Simulation summary

r2SCAN gives a freestanding 0.48-nm-diameter nanowire oriented along the [001] direction of W2N (ditungsten nitride) in #141 (12 atoms per repeat, as W8N4) (remark: magnetic here, unlike the bulk, perhaps spuriously) a mean change in bond length on relaxing from the ideal cut of 1.2 % and a largest distance between nuclei across the wire of 3.3 Å.
r2SCAN predicts that a freestanding 2.05-nm-diameter nanowire oriented along the [100] direction of Nb (niobium) in #229 (60 atoms per repeat) has a mean change in bond length on relaxing from the ideal cut of -1.2 % and a largest distance between nuclei across the wire of 19.5 Å.
r2SCAN predicts that a freestanding 0.56-nm-diameter nanowire oriented along the [10-10] direction of Re (rhenium) in #194 (8 atoms per repeat) has a mean change in bond length on relaxing from the ideal cut of -5.6 % and a largest distance between nuclei across the wire of 4.2 Å.